Simulation summary

We ran DD-PBE0 on HSE06 geometries on Ge<sub>Al</sub>–Cl<sub>O</sub> in α-aluminum(III) oxide (R-3c) (spin-1/2 center with charge -1 and roughly C1 symmetry) and found that its total net spin on aluminum atoms is 0.09 electrons, its total net spin on chlorine atoms is 0.06 electrons, its total net spin on germanium atoms is 0.55 electrons and its total net spin on oxygen atoms is 0.31 electrons.

We ran DD-PBE0 on HSE06 geometries on the Li<sub>Al</sub> defect in aluminium nitride (charge state -1, total spin 1/2, approximate point group C3v) and found that its total net spin on aluminum atoms is 0.00 electrons, its total net spin on lithium atoms is 0.02 electrons and its total net spin on nitrogen atoms is 0.98 electrons.